Calculated properties

amorphous SiCN:H with a hydrogen content of 39 at.% (simulation cell Si<sub>36</sub>N<sub>22</sub>C<sub>28</sub>H<sub>54</sub>), reaction Si-H + H2O → Si-OH + H2 of one molecule with one Si-H bond, local environment of one typical 1.5 Å bond: 1 H, 1 N and 2 C around the attacked Si, 1 Si on the leaving H
functional: r²SCAN+rVV10
remark: this method missed its lab check on reaction energies; the glass is a bond-switching model
free energy of reaction (each gas at 1 bar, with the by-product removed to the gas, 25 °C): -1.12 eV
free energy of reaction (each gas at 1 bar, with the by-product removed to the gas, 400 °C): -1.01 eV
free energy of reaction (each gas at 1 bar, with the by-product removed to the gas, 900 °C): -0.91 eV

Si<sub>40</sub>C<sub>44</sub>H<sub>60</sub> model of a-SiC:H at 42 at% H, reaction Si-C + NH3 → Si-NH2 + H-C of one molecule with one Si-C bond, at one bond of length 1.92 Å chosen for a low saddle-point energy, nearest neighbours 1 H and 3 C for the attacked Si and 4 Si for the leaving C (at 82°, 110° and 130° relative to the bond)
functional: r²SCAN+rVV10
remark: this method missed its lab check on reaction energies; the glass is a bond-switching model; the molecule falls apart with no barrier
free energy of reaction (each gas at 1 bar, 25 °C): 0.06 eV
free energy of reaction (each gas at 1 bar, 400 °C): 0.67 eV
free energy of reaction (each gas at 1 bar, 900 °C): 1.44 eV